Calculated properties

Within ωB97X-D3(BJ), gaseous CoF2(NH2)⁻ (quartet, anion of: amidodifluorocobalt) (remark: a structure keeps a stray imaginary mode) is found to have a Co-F distance (center to ligand) of 1.870 Å, a Co-N distance of 1.892 Å, a F-Co-F angle of 119 degrees and a F-Co-N angle of 120 degrees. gaseous CoF2(NH2) (name: amidodifluorocobalt) was studied in ωB97X-D3(BJ), where its Co-F distance (center to ligand) equals 1.744 Å, its Co-N distance equals 1.814 Å, its F-Co-F angle equals 128 degrees and its F-Co-N angle equals 116 degrees. Within ωB97X-D3(BJ), gaseous CoF3⁻ (quartet, anion of: cobalt trifluoride) is found to have a Co-F distance (center to ligand) of 1.851 Å, a smallest F-Co-F angle of 115 degrees and a largest F-Co-F angle of 123 degrees.